Computed values

Task: estimate the PBEsol result for a neutral K interstitial in CsKNa2Te2 [P4mm] (24-atom cell, from the pure elements).
Answer: formation energy 1.3 eV

Task: estimate the r2SCAN result for a neutral Ti-on-Hf antisite defect (Ti_Hf) in HfTiGe [P4/nmm, no. 129] (24-atom cell, μi = μi(pure element)).
Answer: formation energy 0.4 eV

Task: estimate the SOGGA result for a neutral Se-on-Ag antisite defect (Se_Ag) (site 1 of 2) in Ag2CuAlSe4 [I-4, no. 82] (32-atom cell, μi = μi(pure element)) (remark: doubtful: it includes the strain energy of another functional's geometry).
Answer: formation energy 0.6 eV

Q: What does HSE06 give for a neutral vacancy on the Y sublattice (V_Y) in CaLa9Y2 [P4/mmm, no. 123] (24-atom cell, μi = μi(pure element)) (remark: doubtful: it includes the strain energy of another functional's geometry)?
A: The formation energy is 1.2 eV.

Q: What does PBEsol give for a neutral vacancy on the Sb sublattice (V_Sb) in RbK2SbBr6 [R3, no. 146] (40-atom cell, μi = μi(pure element))?
A: The formation energy is 5.2 eV.

Q: What does LDA give for a neutral vacancy on the Si sublattice (V_Si) in orthorhombic nickel monosilicide [Pnma, no. 62] (32-atom host supercell, Si-rich regime) (remark: doubtful: it includes the strain energy of another functional's geometry)?
A: The formation energy is 2.6 eV.

Q: What does PBEsol give for a neutral vacancy on the Ge sublattice (V_Ge) in CrSi2-type niobium digermanide (27-atom host supercell, Ge-rich regime)?
A: The formation energy is 2.0 eV.

Q: What does r2SCAN+rVV10 give for a neutral As-on-Sb antisite defect (As_Sb) in Al6As5Sb [Pmm2, no. 25] (48-atom cell, μi = μi(pure element))?
A: The formation energy is -0.9 eV.